Computed values

the RPA on the spins' coupling (on r2SCAN+U's orbitals) predicts that MgV₄O₈ in Imm2 has a RPA energy gain of ferromagnetic over antiparallel alignment of -10 meV per magnetic atom.

the RPA on the spins' coupling (on r2SCAN+U's orbitals) gives CoPt₃O₆ in Cmmm (remark: too small to rank the orders) a RPA energy gain of ferromagnetic over antiparallel alignment of -2 meV per magnetic atom.